DFT results

1. nickel silicide (NiSi) in Pnma, B trapped at a vacancy of Ni, 4 Si and 1 Ni around the boron atom: r2SCAN meta-GGA (remark: rough, from a coarse k-mesh) Ω_rel 1.5 Å3
2. wurtzite BeO in P63mc, F on O's site, in its lowest form at each charge: HSE06 hybrid DFT (remark: not checked against measurements) charge-state -1 relaxation volume, Fermi level pinned to the valence band edge 9.0 Å3, ΔV_rel (q = -1, EF = EC) 1.0 Å3, slope of defect formation energy vs. (001) biaxial tensile strain, charge state -1, Fermi level at VBM -117 meV/%, lowest slope of formation energy vs. tensile strain among defect orientations, uniaxial stress along [100], charge -1, Fermi level at the valence band maximum -48 meV/%, max ∂E_form/∂ε for [100] uniaxial stress, tension positive, maximum taken over orientations, charge state q = -1, εF = VBM -35 meV/%